Computed values

We ran r2SCAN+U on BaV<sub>10</sub>O<sub>17</sub> [C2/c] and found that its formation enthalpy is -2.61 eV/atom. We ran r2SCAN+rVV10 on Zr<sub>2</sub>RuGa<sub>3</sub> [P6<sub>3</sub>/mmc] and found that its formation enthalpy is -0.67 eV/atom. When Ca<sub>4</sub>Zr<sub>4</sub>Ge<sub>7</sub>O<sub>24</sub>(CO<sub>4</sub>) [P1] is calculated with DFT-HSE06, the formation enthalpy is -2.50 eV/atom. When FeB-type zirconium monosilicide is calculated with r2SCAN+rVV10, the formation enthalpy is -1.00 eV/atom. Experimentally, it has a formation enthalpy of -37 kcal/mol (FeB type, 298 K). When Ca7ScF16 [Fm-3m] is calculated with PBE0, the formation enthalpy is -4.02 eV/atom. When Rb<sub>2</sub>PdSe<sub>2</sub> [Immm] is calculated with r2SCAN+rVV10, the formation enthalpy is -1.05 eV/atom. We ran r2SCAN+rVV10 on NaInTe<sub>2</sub> [R-3m] and found that its formation enthalpy is -0.70 eV/atom. When AgCu<sub>15</sub>Mo<sub>8</sub>O<sub>32</sub> [C2] is calculated with r2SCANh, the formation enthalpy is -1.36 eV/atom. We ran DFT-r2SCAN on Mg<sub>2</sub>NbN<sub>3</sub> [C2/c] and found that its formation enthalpy is -1.25 eV/atom. When Sc<sub>32</sub>GeSb<sub>31</sub> [Im-3m] is calculated with DFT-r2SCAN, the formation enthalpy is -0.66 eV/atom. When Li<sub>8</sub>In<sub>3</sub> [R-3m] is calculated with DFT-r2SCAN, the formation enthalpy is -0.30 eV/atom. When AgSb [Pmma] is calculated with r2SCAN+rVV10, the formation enthalpy is 0.10 eV/atom. We ran DFT-r2SCAN on GGG (gadolinium gallium garnet) and found that its formation enthalpy is -2.77 eV/atom. When SrYCl<sub>5</sub> [C2/c] is calculated with DFT-r2SCAN, the formation enthalpy is -2.70 eV/atom. We ran DFT-r2SCAN on Gd3In [Pm-3m] and found that its formation enthalpy is -0.38 eV/atom. We ran DFT-r2SCAN on Mn<sub>6</sub>Ni<sub>16</sub>As<sub>7</sub> [Fm-3m] and found that its formation enthalpy is -0.30 eV/atom. When chromium arsenide [P6<sub>3</sub>/mmc] is calculated with r2SCAN+rVV10, the formation enthalpy is -0.41 eV/atom. We ran DFT-r2SCAN on WMoC<sub>2</sub> [P-6m2] and found that its formation enthalpy is -0.17 eV/atom. We ran DFT-HSE06 on BaAs3 [C2/m] and found that its formation enthalpy is -0.72 eV/atom. We ran DFT-r2SCAN on RbTiWO<sub>5</sub>F [Ima2] and found that its formation enthalpy is -2.81 eV/atom. We ran DFT-r2SCAN on beta-Cu2V2O7 [C2/c] and found that its formation enthalpy is -1.89 eV/atom. We ran DFT-r2SCAN on Ti<sub>6</sub>ZnGa [Pmm2] and found that its formation enthalpy is -0.13 eV/atom. We ran r2SCAN+rVV10 on BaVN<sub>2</sub> [Cmce] and found that its formation enthalpy is -1.35 eV/atom. When BaSb2O4 [C2/m] is calculated with r2SCAN+rVV10, the formation enthalpy is -2.01 eV/atom.